At the r2SCAN+rVV10 level, Ba8PtN2 (C2/c) shows a ⟨V_Bader⟩(Ba) of 54.7 Å3, a ⟨V_Bader⟩(Pt) of 47.5 Å3 and a ⟨V_Bader⟩(N) of 25.4 Å3.
At the r²SCAN level, K5IO6 (C2/m) shows a K 3p PDOS per atom integrated over occupied states of 6.0, a band center ε_3p − E_VBM of occupied K states of -12.40 eV, an I 5p PDOS per atom integrated over occupied states of 1.5, a band center ε_5p − E_VBM of occupied I states of -5.32 eV, an O 2p PDOS per atom integrated over occupied states of 5.1 and a band center ε_2p − E_VBM of occupied O states of -1.53 eV.
According to r²SCAN, Pt4B (P4/nmm) has a platinum 5d density of states at the Fermi energy per eV per platinum atom of 0.55 and a boron 2p density of states at the Fermi energy per eV per boron atom of 0.12.
At the r²SCAN level, Sr2Pd4Zn3Ge (P-4m2) shows a shear modulus G of 14.5 GPa, a Young modulus of 41.1 GPa, a ν of 0.42, a crystal density of 7.33 g/cc, a bulk modulus −V(∂P/∂V) of 82.2 GPa and a universal anisotropy index A^U of 5.5.